DFT results

amorphous InGaZnO4 (cooled at 270 K/ps), Ga atom (bonded to 5 O; 3.94 Å from the defect) at an O vacancy holding two H (charge +2; as one H on metal and a hydroxyl; the missing O was bonded to 3 Zn; nearest metals Zn at 1.8 Å, Zn at 2.2 Å, Zn at 2.5 Å, Zn at 3.2 Å and In at 3.7 Å)
functional: LAK on r²SCAN geometries
remark: such values missed their lab check; a learned potential made the glass
⁷¹Ga NMR quadrupolar coupling parameter C_Q: -9.8 MHz